Task: estimate the HSE06 on r2SCAN geometries result for a Zn atom (bonded to 5 O; to 4 O without the defect; 2.65 Å from the defect) at interstitial H (charge -1; as a hydroxyl; nearest metals Zn at 2.7 Å, In at 2.7 Å, Ga at 3.0 Å, Ga at 3.1 Å and In at 3.2 Å) in low-density a-InGaZnO4 model with ρ = 5.24 g·cm⁻³ (remark: such values missed their lab check; a learned potential made the glass; metals trap two of the electrons, and in HSE06 such forms are almost never as stable as charge +1; includes a lasting rearrangement of the glass).
Answer: ⁶⁷Zn quadrupole coupling C_Q (eQV_zz/h) 26.6 MHz